DFT results

r²SCAN+rVV10 predicts that a Hf atom (in a molecule with no bond to the surface; bonded to O and 11 C) of intact adsorbed Hf(MeCp)2Me(OMe) on hydroxylated α-Al₂O₃(0001) surface with 15.3 bridging OH groups per nm² (at a coverage of 0.73/nm²) has a bond length Hf-O of 1.98 Å, a shortest bond length Hf-C of 2.25 Å, a longest bond length Hf-C of 2.59 Å and a height above the adsorbate-free surface's top heavy atom of 4.1 Å.